AlBN2 (P3m1), at 10 GPa / DFT-PBE / m_h* (harmonic average over directions) 0.953 m0